Simulation summary

monoclinic Ta$_2$Te$_3$ (space group C2/m) by HSE06+D3(BJ) → computed bandgap 0.00 eV
Zr3AlN (space group Cmcm), Hf substituting for Zr (14-fold site), 16.7% Hf by HSE → DOS within ~0.4 eV of E$_F$ 0.407 states/eV per atom
Ti2ZnGe3 (space group Amm2), (010) surface, 9.1 Å film by r²SCAN → WF 4.66 eV
tetragonal Ti$_3$Cu$_2$Ga(101) surface (space group P4/mmm), slab thickness = 10.8 Å by HSE → WF 3.87 eV
Ta2WAl (space group P4/mmm), (110) surface, 7.0 Å film by r²SCAN → mean NN distance 2.730 Å, z$_{max}$ − z$_{min}$ of the slab's atomic positions 5.279 Å, shortest interatomic distance d$_{min}$ 2.682 Å
tetragonal Co$_2$NiAl$_5$(100) surface (space group I4mm), slab thickness = 9.9 Å by HSE12 (remark: doubtful: it includes the strain energy of another functional's geometry) → γ$_{surf}$ 1.49 J m⁻²
trigonal Mo$_2$Cr(0001) surface (space group P$\bar{3}$m1), slab thickness = 5.3 Å by MACE-MPA-0 (machine-learned potential) → γ$_{surf}$ 3.03 J m⁻²
tetragonal AgCu$_2$Al$_4$(100) surface (space group I4mm), slab thickness = 4.1 Å by WC → computed bandgap 0.00 eV
MnAu2Ga (space group Fm-3m), Cd substituting for Ga, 1 in 8 by AM05 (remark: doubtful: it includes the strain energy of another functional's geometry) → ΔE$_{sub}$ 0.12 eV
triclinic MgMn$_2$P$_2$O$_8$F$_2$ (space group P1) by HSE → computed width of the largest electronic gap close to E$_F$ 3.359 eV, computed electronic gap between occupied and empty levels 3.359 eV, max. atomic spin moment m$_s$ 3.467 Bohr magnetons
CaYZn4 (space group Immm), (100) surface, 4.4 Å film by EV93 → DOS within ~0.2 eV of E$_F$ 0.958 states/eV per atom
rhombohedral BaTiH$_4$(11$\bar{2}$0) surface (space group R$\bar{3}$m), slab thickness = 5.2 Å by r²SCAN → DOS within ~0.2 eV of E$_F$ 0.432 states/eV per atom